First-principles data

The etch step (*O)SiF3 + HF(g) + HF(g) → *OH + HF(g) + SiF4(g) (HF breaking the last Si-O back bond, with a second HF as the proton's relay; once the site has reacted with 1 HF) on fluorine-terminated (0001) surface of α-quartz SiO2 (9.7 F atoms per nm²) (1.44 nm² cell) was studied in rev-vdW-DF2//r²SCAN+rVV10 (remark: r2SCAN+rVV10 missed its lab check on barriers; a higher saddle may lie on the way; the saddle covers only a later part of the step), where its transition-state energy (relative to the separated reactants) equals 0.84 eV.